DFT results

* cubic TiRu₂Zn (Fm3̄m): GGA-PBEsol heat of formation -0.31 eV per atom